Simulation summary

r²SCAN + Landauer transport predicts that NiAl (CsCl structure) Σ3 (111)[1-10] STGB containing interstitial H (7.04 solute atoms/nm²) (remark: this method missed its lab check on pure metals' clean boundaries; may not be converged) has an excess specific resistance relative to the clean boundary of 0.082 fΩ m², a resistance-area product of 0.782 fΩ m², a mean electron reflection probability of 45.8 % and a Landauer G/A of 0.5856 ×10¹⁵ S/m². PBEsol + Landauer transport gives interstitial O at the asymmetric 33.6° grain boundary (-2 -13 5)/(-3 -3 2) (Σ33) in bcc Mo (site ranked 37 of 90 from the most stable by a learned potential, 0.72 solute atoms per nm²) (remark: the same calculation in r2SCAN missed its lab check on pure metals' clean boundaries) an excess specific resistance relative to the clean boundary of 0.085 fΩ m², a resistance-area product of 0.898 fΩ m², a mean probability of electron backscattering into the (-2 -13 5) grain for incidence from that grain of 53.4 %, a mean probability of electron backscattering into the (-3 -3 2) grain for incidence from that grain of 52.6 % and a Landauer G/A of 0.5900 ×10¹⁵ S/m². PBEsol + Landauer transport predicts that Cl at the asymmetric 52.2° grain boundary (3 -4 0)/(2 -11 10) (Σ75) in fcc Cu (lowest arrangement found, 4.17 solute atoms per nm²) (remark: the same calculation in r2SCAN missed its lab check on pure metals' clean boundaries; the solute changed the boundary's structure) has an excess specific resistance relative to the clean boundary of 0.571 fΩ m², a resistance-area product of 0.766 fΩ m², a mean electron reflection probability of 47.2 % and a Landauer G/A of 0.6167 ×10¹⁵ S/m². r²SCAN + Landauer transport gives the Σ3 (112) symmetric tilt grain boundary about the [1-10] axis in CsCl-type RuAl, with Cl substituting for Al (1.15 solute atoms/nm²) (remark: this method missed its lab check on pure metals' clean boundaries; may not be converged) an excess specific resistance relative to the clean boundary of 0.115 fΩ m², a resistance-area product of 0.770 fΩ m², a mean electron reflection probability of 51.2 % and a Landauer G/A of 0.6647 ×10¹⁵ S/m². PBEsol+SOC + Landauer transport gives Cl at the Σ3 (111)[1-10] symmetric tilt grain boundary (coherent twin) in fcc Ir (substituting for Ir, 3.12 solute atoms per nm²) (remark: the same calculation in r2SCAN missed its lab check on pure metals' clean boundaries; may not be converged) an excess specific resistance relative to the clean boundary of 0.26 fΩ m², a resistance-area product of 0.397 fΩ m², a mean electron reflection probability of 41.9 % and a Landauer G/A of 1.054 ×10¹⁵ S/m². LAK + Landauer transport predicts that Zn at the symmetric tilt GB in hcp Ru with boundary plane (10-13) and tilt axis [1-210] (on Ru sites, solute coverage 1.5 atoms/nm²) (remark: the same calculation in r2SCAN missed its lab check on pure metals' clean boundaries; may not be converged) has an excess specific resistance relative to the clean boundary of 0.079 fΩ m², a resistance-area product of 0.398 fΩ m², a mean electron reflection probability of 41.4 % and a Landauer G/A of 1.040 ×10¹⁵ S/m². r²SCAN + Landauer transport predicts that interstitial O solute at the asymmetric 52.2° Σ75 (3 -4 0)/(2 -11 10) boundary in fcc Rh (MLFF-screened site, rank 1 out of 164 counting from the most stable, areal solute concentration 0.92 atoms/nm²) (remark: this method missed its lab check on pure metals' clean boundaries) has an excess specific resistance relative to the clean boundary of 0.012 fΩ m², a resistance-area product of 0.426 fΩ m², a mean probability of electron backscattering into the (3 -4 0) grain for incidence from that grain of 50.1 %, a mean probability of electron backscattering into the (2 -11 10) grain for incidence from that grain of 49.6 % and a Landauer G/A of 1.168 ×10¹⁵ S/m². PBEsol + Landauer transport predicts that Ti replacing Ni at a (110) twin boundary in NiSi (MnP-type) (2.94 solute atoms/nm²) (remark: the same calculation in r2SCAN missed its lab check on pure metals' clean boundaries; may not be converged) has an excess specific resistance relative to the clean boundary of 0.85 fΩ m², a resistance-area product of 2.00 fΩ m², a mean electron reflection probability of 55.2 % and a Landauer G/A of 0.2758 ×10¹⁵ S/m². r²SCAN + Landauer transport gives substitutional Co on Sc sites at the Σ5 (210)[001] STGB in L1₂ Al<sub>3</sub>Sc (2.68 solute atoms/nm²) (remark: this method missed its lab check on pure metals' clean boundaries; may not be converged) an excess specific resistance relative to the clean boundary of 1.01 fΩ m², a resistance-area product of 2.54 fΩ m², a mean electron reflection probability of 59.4 % and a Landauer G/A of 0.2336 ×10¹⁵ S/m². LAK + Landauer transport gives Mo substituting for Si at the (011) twin boundary in C54 TiSi<sub>2</sub> (3.53 solutes/nm², a < b < c setting) (remark: the same calculation in r2SCAN missed its lab check on pure metals' clean boundaries; may not be converged) an excess specific resistance relative to the clean boundary of 0.845 fΩ m², a resistance-area product of 1.66 fΩ m², a mean electron reflection probability of 50.5 % and a Landauer G/A of 0.3044 ×10¹⁵ S/m². PBEsol + Landauer transport gives interstitial B at the Σ11 (113)[1-10] symmetric tilt grain boundary in fluorite CoSi2 (1.07 solute atoms/nm²) (remark: the same calculation in r2SCAN missed its lab check on pure metals' clean boundaries; may not be converged) an excess specific resistance relative to the clean boundary of 0.37 fΩ m², a resistance-area product of 2.24 fΩ m², a mean electron reflection probability of 64.5 % and a Landauer G/A of 0.2877 ×10¹⁵ S/m². r²SCAN + Landauer transport predicts that Mg on the Cu site at the (101)[010] symmetric tilt grain boundary of θ-CuAl<sub>2</sub> (4.34 solute atoms/nm²) (remark: this method missed its lab check on pure metals' clean boundaries; a lower structure of the clean boundary exists; the solute changed the boundary's structure; may not be converged) has an excess specific resistance relative to the clean boundary of 0.146 fΩ m², a resistance-area product of 0.815 fΩ m², a mean electron reflection probability of 44.3 % and a Landauer G/A of 0.5441 ×10¹⁵ S/m².